## P42/nmc HfO2 containing 12.5 cation% Gd, 6.25 cation% Ti and compensating vacancies on 3.12% of O sites, fully relaxed, single Hf26Gd4Ti2O62 SQS
r²SCAN+rVV10 results
remark: not checked against measurements; the tetragonal cell is distorted, and is tetragonal only on average; nearer to cubic than to tetragonal
B_H: 217 GPa
G_H: 89 GPa

## HfO2 (polar orthorhombic, No. 29) doped with Sc on 6.25% of cation sites and F on 3.12% of anion sites, fully relaxed, single Hf30Sc2O62F2 SQS
DFT-LDA results
remark: not checked against measurements
B_H: 234 GPa
G_H: 117 GPa

## monoclinic (P21/c) HfO2 with Ca on 6.25% of the cation sites and Mo on 6.25% of the cation sites, stress-free, one quasi-random Hf28Ca2Mo2O64 cell
r²SCAN+rVV10 results
remark: not checked against measurements
B_H: 168 GPa
G_H: 94 GPa

## Pca2₁ HfO2 with 9.38% Ti on the cation sites, fully relaxed, single Hf29Ti3O64 SQS
r²SCAN+rVV10 results
remark: not checked against measurements
B_H: 187 GPa
G_H: 113 GPa